Computed values

We ran PET-OMat-S (machine-learned potential) on a neutral Ga-site vacancy in GaFe7 (I4/mmm) (32-atom cell, Ga-rich) and found that its ΔE_f is 2.5 eV. When a neutral Pd antisite on the Te site in Pd5MgTe (P4/mmm) (28-atom cell, from the pure elements) is calculated with r2SCAN meta-GGA, the ΔE_f is 2.6 eV. When a neutral Se vacancy (site 1 of 2) in Pb4SSe3 (P4/mmm) (32-atom cell, from the pure elements) is calculated with MACE-MPA-0 (machine-learned potential), the ΔE_f is 2.1 eV. We ran r2SCAN+D3(BJ) on a neutral Se-site vacancy (site 1 of 3) in Sn2Hf2S5Se3 (Pm) (24-atom cell, from the pure elements) and found that its ΔE_f is 1.7 eV. We ran GAM on a neutral Si-site vacancy (next to 2 Hf, 2 Si and 4 Ti) in VTi2HfSi8 (P1) (36-atom cell, from the pure elements) (remark: doubtful: it includes the strain energy of another functional's geometry) and found that its ΔE_f is 3.0 eV. When a neutral As-on-Cu antisite in BaCuAsS4 (I-4) (28-atom cell, from the pure elements) is calculated with r2SCAN meta-GGA, the ΔE_f is 0.9 eV. We ran DFT (PBEsol) on a neutral Ga antisite on the Ti site in Ga5Ti2 (P4/mbm) (42-atom cell, Ga-rich) and found that its ΔE_f is 0.0 eV. We ran PET-OMat-S (machine-learned potential) on a neutral Co-on-Ge antisite (site 3 of 3) in Co8Ge5Si3 (R3) (32-atom cell, from the pure elements) and found that its ΔE_f is 1.0 eV. We ran rev-vdW-DF2 on a neutral Pd-site vacancy (site 4 of 4) in Ga2Pd9Ta (P4/mmm) (48-atom cell, from the pure elements) (remark: doubtful: it includes the strain energy of another functional's geometry) and found that its ΔE_f is 1.7 eV. When a neutral Sn vacancy in La5Sn2O12 (C2/m) (38-atom cell, from the pure elements) is calculated with mBEEF (remark: doubtful: it includes the strain energy of another functional's geometry), the ΔE_f is 10.0 eV. We ran r2SCAN meta-GGA on a neutral Tl-site vacancy (site 2 of 2) in TlMg2 (P31m) (54-atom cell, Mg-rich) (remark: doubtful) and found that its ΔE_f is 0.9 eV. When a neutral Pd-site vacancy (site 4 of 5) in SnPd14Zr (P4/mmm) (32-atom cell, from the pure elements) is calculated with r2SCAN meta-GGA, the ΔE_f is 1.1 eV.